Calculated properties

Hf3Fe2In [P4/mmm], (101) surface, 11.7 Å film / optB86b-vdW / work function 3.95 eV
TaAu5, (10-10) film, about 13 Å thick ({11-20} on the underlying hexagonal axes), with Pd for the outermost Au / PBEsol / work function 4.71 eV
monoclinic Ba$_{8}$Pt$_{3}$Pd$_{2}$(110) [#12], thickness t = 7.6 Å / HISS (remark: doubtful: the differences between the cells may be largely numerical noise or rounding) / work function 2.26 eV
Mn3Fe3Ni4 [P4/mmm], (110) surface, 3.5 Å film / PBEsol / work function 4.56 eV